Calculated properties

Q: What does r2SCAN+SOC give for BiSbTe3 (space group P21/m) (remark: The undoped crystal's own electrons and holes change the coefficient by 10 μV/K or more up to 10¹⁸ per cm³ at 300 K, up to 10²⁰ at 600 K and up to 10²⁰ at 900 K, and the second set's often at heavier doping and lower temperature too. Those values, of which some even have their sign reversed, hang on the gap, and on giving electrons and holes the same relaxation time. r2SCAN usually makes a gap too narrow. HSE06 gives these bands a gap of 0.33 eV)?
A: The undoped Seebeck coefficient (third, 300 K) is -80 μV/K, the undoped Seebeck coefficient (third, 600 K) is 33 μV/K and the undoped Seebeck coefficient (third, 900 K) is 77 μV/K.